Computed values

Calculations on CoMn7 in Fm-3m with GGA-PBEsol (remark: not the ground state; doubtful; without LO-TO splitting) yield a highest phonon wavenumber at q = 0 (without LO–TO splitting) of 242 1/cm.
Calculations on AlCdHfPd in F4̄3m with HISS (remark: without LO-TO splitting) yield a highest phonon wavenumber at q = 0 (without LO–TO splitting) of 220 1/cm.
Calculations on SnSi8C in R3m with PET-OMat-S (machine-learned potential) (remark: without LO-TO splitting) yield a highest phonon wavenumber at q = 0 (without LO–TO splitting) of 725 1/cm.
With PET-MAD-S 1.6 (machine-learned potential), we obtain for GeK₂PbS₄Sn in Cm (remark: without LO-TO splitting) a highest phonon wavenumber at q = 0 (without LO–TO splitting) of 311 1/cm.
Calculations on AlF₆Tl in R3̄ with vdW-DF-cx (remark: without LO-TO splitting) yield a highest phonon wavenumber at q = 0 (without LO–TO splitting) of 549 1/cm.
Calculations on HgMn₃Se₃Te in P3m1 with GGA-PBEsol (remark: not the ground state; without LO-TO splitting) yield a highest phonon wavenumber at q = 0 (without LO–TO splitting) of 210 1/cm.
Calculations on As₄HfNi₃PdTi₂ in Pm with MACE-MPA-0 (machine-learned potential) (remark: without LO-TO splitting) yield a highest phonon wavenumber at q = 0 (without LO–TO splitting) of 266 1/cm.
Calculations on BaSrHg2P2 in P-3m1 with LDA (remark: without LO-TO splitting) yield a highest phonon wavenumber at q = 0 (without LO–TO splitting) of 252 1/cm.
With PET-OMAD-S (machine-learned potential), we obtain for Sb2Ga2PAs3 in F-43m (remark: without LO-TO splitting) a highest phonon wavenumber at q = 0 (without LO–TO splitting) of 246 1/cm.
Calculations on CdH₆Sr₂ in P3̄m1 with LDA (remark: without LO-TO splitting) yield a highest phonon wavenumber at q = 0 (without LO–TO splitting) of 1301 1/cm.
With HSE06+D3(BJ), we obtain for C₂H₃AuClN in P2₁/m (at 1 GPa) (remark: without LO-TO splitting) a highest phonon wavenumber at q = 0 (without LO–TO splitting) of 3155 1/cm.
Calculations on CdIrRhTi in F4̄3m with PET-MAD-S 1.6 (machine-learned potential) (remark: without LO-TO splitting) yield a highest phonon wavenumber at q = 0 (without LO–TO splitting) of 211 1/cm.
Calculations on BaInZn in P6̄m2 with PET-OMAD-S (machine-learned potential) (remark: without LO-TO splitting) yield a highest phonon wavenumber at q = 0 (without LO–TO splitting) of 140 1/cm.
Calculations on BiGeI₆K in P312 with PET-OMat-S+D3(BJ) (machine-learned potential) (remark: without LO-TO splitting) yield a highest phonon wavenumber at q = 0 (without LO–TO splitting) of 146 1/cm.
With GGA-PBEsol, we obtain for CdPtRhSc in F4̄3m (remark: without LO-TO splitting) a highest phonon wavenumber at q = 0 (without LO–TO splitting) of 224 1/cm.
With GGA-PBEsol, we obtain for As₆BIn₅ in Pm (remark: without LO-TO splitting) a highest phonon wavenumber at q = 0 (without LO–TO splitting) of 571 1/cm.
With MACE-MPA-0 (machine-learned potential), we obtain for HgMn₆Te₇ in I4̄m2 (remark: without LO-TO splitting) a highest phonon wavenumber at q = 0 (without LO–TO splitting) of 174 1/cm.
With PET-OMat-S (machine-learned potential), we obtain for Ba3SnBr2 in Immm (remark: without LO-TO splitting) a highest phonon wavenumber at q = 0 (without LO–TO splitting) of 107 1/cm.
With r²SCAN, we obtain for Br₆GaTi in R3̄ (remark: without LO-TO splitting) a highest phonon wavenumber at q = 0 (without LO–TO splitting) of 227 1/cm.
Calculations on AgF₂H in R3̄m with GGA-PBEsol (remark: doubtful; without LO-TO splitting) yield a highest phonon wavenumber at q = 0 (without LO–TO splitting) of 1578 1/cm.
Calculations on F₆Li₂Ti in P4₂/mnm (at 6 GPa) with GGA-PBEsol (remark: without LO-TO splitting) yield a highest phonon wavenumber at q = 0 (without LO–TO splitting) of 728 1/cm.
Calculations on Ga₂IrLa in Cmcm with GGA-PBEsol (remark: without LO-TO splitting) yield a highest phonon wavenumber at q = 0 (without LO–TO splitting) of 229 1/cm.
Calculations on Sn5SiGe6 in P3m1 with GFN1-xTB (tight binding) (remark: without LO-TO splitting) yield a highest phonon wavenumber at q = 0 (without LO–TO splitting) of 279 1/cm.
With SevenNet-l3i5+D3(BJ) (machine-learned potential), we obtain for C₃H₂₀N₄S₁₀ in Fmm2 (remark: without LO-TO splitting) a highest phonon wavenumber at q = 0 (without LO–TO splitting) of 3033 1/cm.